1. CHCHC on Si-terminated tetragonal WSi2(112): optB88-vdW//rev-vdW-DF2 (remark: the same calculation in rev-vdW-DF2 missed its lab check) formation energy (against CH4(g) and H2(g)) 3.04 eV
2. the reaction SiCl3CH3* → SiCl2CH3* + Cl* on Si-terminated PtSi(011) (axes b < a < c): r2SCAN+rVV10//rev-vdW-DF2 (remark: the same calculation in rev-vdW-DF2 missed its lab check) activation barrier from the adsorbed reactant 0.66 eV, energy of the transition state relative to the gas-phase reactant 0.21 eV
3. wurtzite ZnO (P63mc), interstitial O, in its lowest form at each charge: HSEsol (remark: not checked against measurements) lowest principal value of the elastic dipole (positive if it expands the crystal) (charge 0) 9.2 eV, middle principal value of the elastic dipole (positive if it expands the crystal) (charge 0) 9.4 eV, highest principal value of the elastic dipole (positive if it expands the crystal) (charge 0) 12.8 eV
4. pair of neutral N and Pt atoms in vacuum, spin-polarized (unrestricted), lowest state found: scalar-relativistic PBE0 (remark: unlike r2SCAN's) net number of unpaired spins (0.4 Å apart) 1
5. amorphous In-Zn oxide (In:Zn = 1:2), metal with a share of the trapped electrons at interstitial H (charge -1; with two electrons trapped on metals): r2SCAN ΔSCF (remark: not checked against measurements; a learned potential made the glass; most sites may ionize in a larger cell; most sites are probably less stable than at charge +1) scatter (1σ) of the core-level Zn 2p binding-energy shift (over 4 sites where that is Zn) 0.26 eV
6. t-HfO2 (100) slab in vacuum (P42/nmc, 8 cation layers), top and bottom surfaces each with 3 HCl added per 37 Å², Miller indices of the 3.6 × 3.6 × 5.2 Å cell: one-shot HSE06 on r2SCAN+rVV10 orbitals and geometries (remark: not checked against measurements; some molecules are loosely bound and turn easily; sensitive to the arrangement of H; the k-mesh can miss a band edge) electron affinity (from the bulk band edge, mean of both faces) 2.80 eV
7. SnF4(001), reaction Sn* + 4 F* + 2 CH4(g) → Sn vacancy + SnF2(CH3)2(g) + 2 HF(g) at a top Sn atom (originally bonded to 6 F), 1.65 nm² cell: rev-vdW-DF2//r2SCAN+rVV10 (remark: r2SCAN+rVV10 missed its lab check on which materials etch) overall reaction energy per atom removed 4.18 eV
8. an isolated pair of neutral Ne and Zn atoms, lowest electronic state found, relative to the separate atoms: scalar-relativistic r2SCAN (remark: not checked against measurements) interaction energy (0.45 Å apart) 806.9 eV, interaction energy (0.5 Å apart) 590.2 eV, interaction energy (0.6 Å apart) 336.8 eV, interaction energy (0.7 Å apart) 204.8 eV, interaction energy (0.8 Å apart) 128.3 eV, interaction energy (0.9 Å apart) 78.83 eV
9. single Fe atom on freestanding pristine monolayer 1H-MoTe2: HSE06+rVV10 on r2SCAN+rVV10 geometries (remark: not checked against measurements; assumes that the spin changes freely) barrier to pass through the sheet from its deepest site 2.01 eV
10. monoclinic zirconia (#14), hydrogen–nitrogen defect pair (H(i)–N(O)), charge +1, spin 1/2, on the O site with 3 Zr at a mean 2.09 Å, about C1 symmetry, nucleus: O with 4 Zr at 2.17 to 2.32 Å and 1 H at 2.31 Å, 2.79 Å from the atom with the most spin: HSE06 hybrid DFT (remark: this charge is never the stable one) principal ¹⁷O hyperfine value (smallest in size) -0.55 MHz, principal ¹⁷O hyperfine value (middle in size) -0.73 MHz, principal ¹⁷O hyperfine value (largest in size) -6.04 MHz, core-polarization part of the isotropic ¹⁷O hyperfine coupling 1.15 MHz
11. S substituting for Mo at the coincidence interface of tetragonal MoSi2(110) with β-Si3N4(0001), ground-state solute site, one solute per 0.53 nm² of interface, lattice-matched at 3:1 surface cells with a 29.9° twist, Si3N4 strained by 3.1% and 2.8%: r2SCAN meta-GGA (remark: an idealized interface, with no sites tried inside the Si3N4) shortest S-Si distance from the solute 2.12 Å, shortest S-N distance from the solute 2.86 Å, Bader charge of the S solute -1.42 e, Voronoi volume of the S solute 16.7 Å³
12. pristine rhodium (111) substrate, C atom (bonded to H, O and 2 C) of intact adsorbed iPrOH, adsorbed at an areal density of 1.01/nm²: PBEsol ΔSCF on r2SCAN+rVV10 geometries core-level C 1s binding energy (from the Fermi level, calibrated to one measured line) 286.04 eV
13. a-In–Ga–Zn–O with cation ratio In:Ga:Zn = 2:1:1, O atom (bonded to 2 In and 1 Zn at 1.89 to 2.13 Å), defect-free, melt-quenched sample 4: HSE06 on r2SCAN geometries (remark: such values missed their lab check; a learned potential made the glass) quadrupole coupling C_Q of ¹⁷O 3.13 MHz
14. gas-phase dissociative electron attachment e⁻ + Hmmp → CH3OCH2C(CH3)OH⁻ + CH3, parent molecule: 1-methoxy-2-methyl-2-propanol: PBE0-D3(BJ)//ωB97X-D3(BJ) (remark: not checked against measurements) thermochemical threshold energy at 0 K 3.53 eV
15. Si0.5Ge0.5(100)-(2×1), with one Cl on each dimer atom, reaction B2H6 → B2H5* + H*, 1.22 nm² cell: r2SCAN+rVV10 (remark: not checked against measurements; one random arrangement of the alloy) reaction energy (from the separated reactants to the adsorbed products) 0.64 eV
16. the aqueous cleavage of the Al-N bond of Al(OH)2(H2O)-NHAl(OH)2(H2O) (a cluster model of AlN) by HCl, 3 further explicit waters, etchant at 1 mol/L, its parts already together, a path on which the metal first binds the new group: ωB97M-V/C-PCM//B3LYP-D4 (remark: this method missed its lab check; the metal has fewer neighbors than in many solids, so may react far more easily than its film; the metal may hold too few waters; ωB97M-V's barriers on metals are below measured ones; forms with a further bridge, which can be much lower, were left out) Gibbs energy barrier at 25 °C (largest rise from the reactants or any minimum reached first) 42.3 kJ/mol, log10 of the Eyring rate per bond in s⁻¹ (25 °C, 1 mol/L of preassociated etchant) 5.4